r²SCAN with HSE06 band edges gives Cd on BAs(001) (remark: this method failed a lab check: a barrier's change between two contacts on one III–V crystal; this method failed a lab check: a barrier's change between two nitrides or other such compounds on Si or Ge) an electron barrier of 1.62 eV and a hole barrier of 0.15 eV.
r²SCAN gives crystalline Zr$_{3}$MoC$_{4}$ on an a-Al$_{2}$O$_{3}$ substrate, interfacial oxygen 4.5 nm⁻² (remark: a learned potential made the glass) a work function of the parted electrode of 4.676 eV.
r²SCAN+rVV10 with HSE06 band edges predicts that P63/mmc Ti2AlN(10-10) on P42/mnm GeO2(100) (remark: this method failed a lab check: a barrier's change between two metals on one substrate) has an electron barrier of -0.13 eV and a hole barrier of 3.88 eV.
r²SCAN predicts that Ge (110) covered by Yb$_{3}$Si$_{5}$ has an interface energy of 0.35 J/m².
r²SCAN+rVV10 gives tetragonal ZnGa$_{2}$Se$_{4}$ (100) with an orthorhombic BaTiO$_{3}$ (100) overlayer a shortest distance across of 3.41 Å.
r²SCAN+rVV10 gives orthorhombic Te$_{2}$SO$_{7}$ (110) with a β-WP$_{2}$ (111) overlayer (remark: this method failed a lab check: work of separation) a work of separation of 1.14 J/m².
r²SCAN+rVV10 with HSE06 band edges predicts that cubic Mg$_{2}$Ge (110) with a cubic VN (100) overlayer (remark: this method failed a lab check: a barrier's change between two metals on one substrate) has an electron barrier of 0.22 eV and a hole barrier of 0.20 eV.
r²SCAN+rVV10 with HSE06 band edges gives monoclinic PbTi$_{3}$O$_{7}$ (100) grown on monoclinic Sr$_{2}$B$_{2}$O$_{5}$ (001) a valence offset (film less substrate) of 0.98 eV and a conduction offset (film less substrate) of -1.90 eV.
r²SCAN gives a-Y$_{2}$O$_{3}$ deposited on InGaAs$_{2}$ (remark: a learned potential made the glass; this method failed its lab check) an insulator density of 4.997 g/cm³ and an insulator's optical permittivity of 3.810.
r²SCAN with HSE06 band edges gives VPt on AlSb(110) (remark: this method failed its lab check) an electron barrier of 1.06 eV and a hole barrier of 0.51 eV.
HSE06 gives tetragonal AlGaAs$_{2}$ (100) [zincblende (110)] grown on cubic Si (110), lattice match 2 (remark: not checked against measurements) a valence offset (film less substrate) of -0.21 eV and a conduction offset (film less substrate) of 0.43 eV.
r²SCAN+rVV10 gives ZrSi (111) (FeB type) covered by Os (0001) a work of separation of 4.25 J/m², a work of adhesion (at most twice the metal's surface energy) of 4.25 J/m², a contact angle of 80 degrees and a spacing of 1.64 Å.
r²SCAN+rVV10 gives P63mc MgTe(11-20) on F-43m BN(110) a work of separation of 0.25 J/m², a shortest distance across of 2.28 Å and an interface dipole of 0.18 eV.
r²SCAN predicts that AlGaN$_{2}$ (10$\bar{1}$0) covered by ScB$_{2}$ has an interface energy of 1.35 J/m².
r²SCAN with HSE06 band edges gives crystalline HfMoN$_{2}$ on an a-Al$_{2}$O$_{3}$ substrate, interfacial oxygen 4.5 nm⁻² (remark: a learned potential made the glass; doubtful) a hole barrier of 3.369 eV.
r²SCAN predicts that crystalline Be on an a-HfO$_{2}$ substrate, interfacial oxygen 2 nm⁻² (remark: a learned potential made the glass; this method failed its lab check) has an effective work function of 3.749 eV.